When Ag₂Al₃Mo₂Ni [No. 99] is calculated with SCAN, the density of states within about 0.2 eV of the Fermi level is 0.450 states/eV per atom, the spin polarisation near the Fermi level is -2.94 % and the largest spin moment on one atom is 1.063 μB.